nickel palladium zinc arsenide NiPdZn2As2 in No. 115
functional: HSE06
remark: doubtful: the cell and its end members may not have kept one structure
formation energy referenced to the F-43m phases of NiZnAs and PdZnAs: -9.964 meV/atom